DFT results

We ran DFT (r2SCAN) on Y7Ga3N2 (Cmmm) and found that its unscreened Drude plasma frequency ħω_p is 2.02 eV, its unscreened plasma energy (minimum over polarisation directions) is 1.85 eV, its first (lowest) plasmon energy is 8.72 eV, its solar absorptance αs (opaque) is 50 %, its visible light transmission (VLT) through a 10 nm film is 23 % and its width of the hyperbolic frequency range is 0.00 eV. When Sc4Ni2PdZn (R-3m) is calculated with DFT (r2SCAN), the unscreened Drude plasma frequency ħω_p is 4.94 eV, the unscreened plasma energy (minimum over polarisation directions) is 4.57 eV, the first (lowest) plasmon energy is 13.17 eV, the solar absorptance αs (opaque) is 42 %, the visible light transmission (VLT) through a 10 nm film is 41 % and the width of the hyperbolic frequency range is 0.00 eV. We ran DFT (r2SCAN) on MgAg2Zn3 (C2/m) and found that its unscreened Drude plasma frequency ħω_p is 7.79 eV, its unscreened plasma energy (minimum over polarisation directions) is 7.35 eV, its first (lowest) plasmon energy is 9.95 eV, its negative of the ratio of the real to the imaginary part of the permittivity at 633 nm is 1.1, its solar absorptance αs (opaque) is 20 % and its visible light transmission (VLT) through a 10 nm film is 19 %. When CoRh2InB (P4/mmm) is calculated with DFT (r2SCAN), the unscreened Drude plasma frequency ħω_p is 2.69 eV, the first (lowest) plasmon energy is 15.16 eV, the negative of the ratio of the real to the imaginary part of the permittivity at 633 nm is 0.09, the solar absorptance αs (opaque) is 45 %, the visible light transmission (VLT) through a 10 nm film is 22 % and the average interband dielectric loss factor ε″ over the 800–2500 nm band is 28. We ran DFT (r2SCAN) on MoIr2Zn2 (Cmmm) and found that its unscreened Drude plasma frequency ħω_p is 6.07 eV, its unscreened plasma energy (minimum over polarisation directions) is 5.25 eV, its first (lowest) plasmon energy is 13.66 eV, its negative of the ratio of the real to the imaginary part of the permittivity at 633 nm is 0.14, its solar absorptance αs (opaque) is 36 % and its visible light transmission (VLT) through a 10 nm film is 16 %. When Sr2Pd3Bi2 (C2/m) is calculated with r2SCAN+rVV10, the unscreened Drude plasma frequency ħω_p is 3.63 eV, the unscreened plasma energy (minimum over polarisation directions) is 2.26 eV, the first (lowest) plasmon energy is 11.25 eV, the negative of the ratio of the real to the imaginary part of the permittivity at 633 nm is 0.04, the solar absorptance αs (opaque) is 48 % and the visible light transmission (VLT) through a 10 nm film is 34 %. When Ba2AuIn (P4/mmm) is calculated with DFT (r2SCAN), the unscreened Drude plasma frequency ħω_p is 3.59 eV, the unscreened plasma energy (minimum over polarisation directions) is 2.52 eV, the first (lowest) plasmon energy is 8.77 eV, the negative of the ratio of the real to the imaginary part of the permittivity at 633 nm is 0.42, the solar absorptance αs (opaque) is 40 % and the visible light transmission (VLT) through a 10 nm film is 40 %. When TiTaNiPd (P4mm) is calculated with DFT (r2SCAN), the unscreened Drude plasma frequency ħω_p is 4.36 eV, the unscreened plasma energy (minimum over polarisation directions) is 3.46 eV, the first (lowest) plasmon energy is 12.71 eV, the negative of the ratio of the real to the imaginary part of the permittivity at 633 nm is 0.01, the solar absorptance αs (opaque) is 41 % and the visible light transmission (VLT) through a 10 nm film is 17 %. We ran DFT (r2SCAN) on V3Rh2Ir3 (Immm) and found that its unscreened Drude plasma frequency ħω_p is 4.77 eV, its unscreened plasma energy (minimum over polarisation directions) is 4.18 eV, its solar absorptance αs (opaque) is 32 %, its visible light transmission (VLT) through a 10 nm film is 8 %, its width of the hyperbolic frequency range is 0.00 eV and its average interband dielectric loss factor ε″ over the 800–2500 nm band is 60. We ran DFT (r2SCAN) on VRh2Cu (P4/mmm) and found that its unscreened Drude plasma frequency ħω_p is 4.05 eV, its unscreened plasma energy (minimum over polarisation directions) is 3.82 eV, its first (lowest) plasmon energy is 20.96 eV, its negative of the ratio of the real to the imaginary part of the permittivity at 633 nm is 0.11, its solar absorptance αs (opaque) is 32 % and its visible light transmission (VLT) through a 10 nm film is 8 %. We ran DFT (r2SCAN) on SrRhGa11 (C2/m) and found that its unscreened Drude plasma frequency ħω_p is 5.10 eV, its unscreened plasma energy (minimum over polarisation directions) is 4.20 eV, its first (lowest) plasmon energy is 13.71 eV, its negative of the ratio of the real to the imaginary part of the permittivity at 633 nm is 0.59, its solar absorptance αs (opaque) is 26 % and its visible light transmission (VLT) through a 10 nm film is 13 %. When Ti2Ni (Fd-3m) is calculated with DFT (r2SCAN), the unscreened Drude plasma frequency ħω_p is 1.58 eV, the first (lowest) plasmon energy is 16.67 eV, the solar absorptance αs (opaque) is 44 %, the visible light transmission (VLT) through a 10 nm film is 17 % and the average interband dielectric loss factor ε″ over the 800–2500 nm band is 36. When LaAu2Ga2 (I4/mmm) is calculated with DFT (r2SCAN), the unscreened Drude plasma frequency ħω_p is 5.60 eV, the unscreened plasma energy (minimum over polarisation directions) is 5.28 eV, the first (lowest) plasmon energy is 12.19 eV, the negative of the ratio of the real to the imaginary part of the permittivity at 633 nm is 0.23, the solar absorptance αs (opaque) is 36 % and the visible light transmission (VLT) through a 10 nm film is 30 %. We ran DFT (r2SCAN) on ZrIrAl (Amm2) and found that its unscreened Drude plasma frequency ħω_p is 2.84 eV, its unscreened plasma energy (minimum over polarisation directions) is 2.59 eV, its first (lowest) plasmon energy is 16.45 eV, its negative of the ratio of the real to the imaginary part of the permittivity at 633 nm is 0.08, its solar absorptance αs (opaque) is 41 % and its visible light transmission (VLT) through a 10 nm film is 23 %. When LaNiPdAl5 (Imm2) is calculated with DFT (r2SCAN), the unscreened Drude plasma frequency ħω_p is 4.91 eV, the unscreened plasma energy (minimum over polarisation directions) is 4.41 eV, the first (lowest) plasmon energy is 14.60 eV, the solar absorptance αs (opaque) is 41 %, the visible light transmission (VLT) through a 10 nm film is 19 % and the width of the hyperbolic frequency range is 0.00 eV. When Mn6Ni16P7 (Fm-3m) is calculated with DFT (r2SCAN), the unscreened Drude plasma frequency ħω_p is 1.36 eV, the first (lowest) plasmon energy is 20.98 eV, the solar absorptance αs (opaque) is 43 %, the visible light transmission (VLT) through a 10 nm film is 23 % and the average interband dielectric loss factor ε″ over the 800–2500 nm band is 48.